Task: estimate the WC result for a substitutional antimony impurity at the silicon site (site 1 of 2) in TiSiC2 (#156) (substituted fraction x = 1/8) (remark: doubtful).
Answer: total spin moment ms of the cell 0.010 Bohr magnetons and largest on-site spin moment 0.001 Bohr magnetons

Task: estimate the DFT-PBEsol result for a neutral aluminum monovacancy (site 4 of 4) in kyanite (Al2SiO5) (supercell size: 32 atoms).
Answer: total spin moment ms of the cell 3.001 Bohr magnetons and largest on-site spin moment 0.444 Bohr magnetons

Q: What does DFT-PBEsol give for Hg substituting for Al in LaYAl2O6 (R32) (1 in 8)?
A: The total spin moment ms of the cell is 1 Bohr magnetons and the largest on-site spin moment is 0.199 Bohr magnetons.

Task: estimate the DFT-PBEsol result for a substitutional chlorine impurity at the selenium site in In2SeS2 (#9) (Cl doping level: 25%) (remark: doubtful: the moment doesn't fit the electron count, so bands are partly filled on this k-mesh).
Answer: total spin moment ms of the cell 0.778 Bohr magnetons and largest on-site spin moment 0.160 Bohr magnetons

Q: What does rSCAN give for a substitutional indium impurity at the silicon site in willemite-II Si3N4 (substituted fraction x = 1/12)?
A: The total spin moment ms of the cell is 1 Bohr magnetons and the largest on-site spin moment is 0.090 Bohr magnetons.

Q: What does DFT-PBEsol give for N substituting for O (site 4 of 4) in Bi2Al4O9 (Pbam) (1 in 18)?
A: The total spin moment ms of the cell is 1 Bohr magnetons and the largest on-site spin moment is 0.542 Bohr magnetons.

Task: estimate the DFT-PBE result for N substituting for O (site 1 of 8) in MgZnO2 (P3m1) (1 in 24).
Answer: total spin moment ms of the cell 0.997 Bohr magnetons and largest on-site spin moment 0.433 Bohr magnetons

Task: estimate the PBE+D3(BJ) result for a substitutional antimony impurity at the selenium site (site 7 of 7) in W3MoSSe7 (#156) (substituted fraction x = 1/28) (remark: doubtful: the moment doesn't fit the electron count, so bands are partly filled on this k-mesh).
Answer: total spin moment ms of the cell 0.630 Bohr magnetons and largest on-site spin moment 0.083 Bohr magnetons

Q: What does rev-vdW-DF2 give for a substitutional gold impurity at the tin site (3-fold site) in Sn2SiS4 (#14) (substituted fraction x = 1/8)?
A: The total spin moment ms of the cell is 0.999 Bohr magnetons and the largest on-site spin moment is 0.247 Bohr magnetons.

Task: estimate the DFT (LDA) result for a substitutional aluminum impurity at the silicon site (next to 3 N and 1 O) in BaSi6N8O (#8) (substituted fraction x = 1/12) (remark: doubtful).
Answer: total spin moment ms of the cell 0.208 Bohr magnetons and largest on-site spin moment 0.014 Bohr magnetons

Q: What does DFT-PBE give for a neutral phosphorus monovacancy in ordered Ga0.5Al0.5P (#115) (supercell size: 32 atoms) (remark: doubtful)?
A: The total spin moment ms of the cell is 0.473 Bohr magnetons and the largest on-site spin moment is 0.061 Bohr magnetons.

Task: estimate the DFT (r2SCAN) result for a neutral native antimony interstitial in ordered InP0.5Sb0.5 (#115) (supercell size: 32 atoms) (remark: doubtful).
Answer: total spin moment ms of the cell 1 Bohr magnetons